DFT results

DD-PBE0 on HSE06 geometries run on InGaZnO4 [P2/m], Hf_In-Vac_Zn associate, Ga and Zn ordered in rows, charge 0, spin 1/2, on the In site with 6 O at a mean 2.19 Å, about C1 symmetry, nucleus: In with 6 O at 2.11 to 2.24 Å, 4.75 Å from the atom with the most spin (remark: this charge is never the stable one; the sign means little, as η is near 1) finished: indium-115 quadrupole coupling constant eQV_zz/h = 176 MHz
r2SCAN+rVV10 run on hydroxylated monoclinic HfO2(-111) surface (2.3 terminal OH/nm², 2.3 bridging OH/nm²), C atom (bonded to 3 H and N; one of 8 alike) of intact adsorbed Zr(NMe2)4, surface coverage 0.76 nm⁻² (remark: at best metastable, as a reacted form is lower) finished: min. C-H bond distance = 1.09 angstrom, length of the longest carbon–hydrogen bond = 1.10 angstrom, bond length d(C-N) = 1.47 angstrom, height above the topmost non-hydrogen atom of the adsorbate-free surface = 1.3 angstrom
HSE06 ΔSCF on r2SCAN+rVV10 geometries run on dried a-SiO2 slab with a free OH coverage of 1.4 nm⁻² and strained Si exposed at the surface, O atom (bonded to H and C) of intact adsorbed HCOOH, surface coverage 0.69 nm⁻² (remark: its lab check passed, but had no case like this; one small patch, and a learned potential made the glass; the surface is metastable, as it has a lower form; at best metastable, as a reacted form is lower; less sure, as electrons probably drifted into a level that the hole pulls down) finished: O 1s XPS binding energy referred to the vacuum level of the surface before adsorption and calibrated to a single measured peak = 542.71 eV, O 1s binding energy shift relative to the substrate peak = 4.55 eV
rev-vdW-DF2 run on reaction cyclo[C(CH3)(NCH3)N(CH3)Si]* → SiN(C(CH3)(NCH3))(CH3)* on Ir(111) (remark: not checked against measurements) finished: ΔrE for separately adsorbed species = -0.18 eV
r2SCAN+rVV10 run on bare (0001) face of ruthenium, bis(acetylacetonato)dicarbonylruthenium adsorbed on a full inhibitor layer of aniline (bound by aniline → C6H6N* + ½ H2; 1.9 per nm²), less one molecule per cell,, surface cell area 1.57 nm² finished: shortest carbon–ruthenium distance, from the molecule to the surface = 2.04 angstrom, minimum adsorbate–surface Ru–Ru distance = 2.55 angstrom, Δz of the precursor's Ru from the undisturbed layer's top heavy atom, positive above it = 0.0 angstrom, total Bader charge of the adsorbed molecule = -1.55 e
HSE06-D3(BJ)//r2SCAN+rVV10 run on 2×1 reconstruction of the clean Si(001) surface, reaction H2Se(g) → SeH* + H* (dissociative adsorption) at neighbouring atoms of two dimers in one row (bare Si and bare Si), 2.36 nm² supercell (remark: not checked against measurements; a state with two lone dangling bonds may have a lower, spin-polarized form) finished: ΔE_rxn from the separated reactants to the product = -2.61 eV